Simulation summary

AgAuRhY (Pmmm, #47) by r2SCAN+SOC => cell volume per atom 18.1 Å³ per atom
Lu2SrSe4 (Fd-3m, #227) by r²SCAN => cell volume per atom 31.0 Å³ per atom
Pt3TiS6Se2 (P3m1, #156) by GFN1-xTB (tight binding) (remark: doubtful: it relaxed to a cell whose proportions differ from the given one's by over 8%) => cell volume per atom 17.1 Å³ per atom
In2NaSbTe2 (I-4m2, #119) by LAK => cell volume per atom 39.0 Å³ per atom